Simulation summary

At the rVV10 level, Al2S2BrI in No. 25 shows a ΔH_f of -1.16 eV/atom.

At the SOGGA11 level, TiIrRuCu in Pmmm shows a ΔH_f of -0.34 eV/atom.

According to DFT-PBEsol, ScRhIr2 in No. 123 has a ΔH_f of -0.59 eV/atom.

According to PET-OMat-S (machine-learned potential), Pt5Ni in No. 123 has a ΔH_f of -0.04 eV/atom.

According to DFT (r2SCAN), Co4SiGe in Imma has a ΔH_f of -0.06 eV/atom.

According to DFT-PBEsol, Heusler HfPd2Sn has a ΔH_f of -0.74 eV/atom.

At the r²SCAN+D3(BJ)-ATM level, K3Ta2BiO9 in No. 164 shows a ΔH_f of -2.40 eV/atom.

According to DFT-PBEsol, GeSi2 in No. 141 has a ΔH_f of 0.01 eV/atom.

At the hybrid DFT (HSE06) level, SrZnC2O6 in No. 148 shows a ΔH_f of -1.94 eV/atom.

According to DFT-PBEsol, SrMgTl2Cl6 in No. 148 has a ΔH_f of -1.72 eV/atom.

At the AM05 level, Cd3Zn2S4Se in R3m shows a ΔH_f of -0.61 eV/atom.

At the vdW-DF3-opt2 level, Ag2CuSiS4 in No. 82 shows a ΔH_f of -0.42 eV/atom.

At the rMS-RPBEl level, VW2CN2 in No. 38 (remark: doubtful: it includes the strain energy of another functional's geometry) shows a ΔH_f of -0.26 eV/atom.

At the DFT (r2SCAN) level, Y3GaN in No. 221 shows a ΔH_f of -1.15 eV/atom.

At the RPA@r²SCAN level, L12 AgCu3 in Pm-3m shows a ΔH_f of 0.07 eV/atom.

At the hybrid DFT (HSE06) level, YZrLi2 in Fm-3m shows a ΔH_f of 0.37 eV/atom.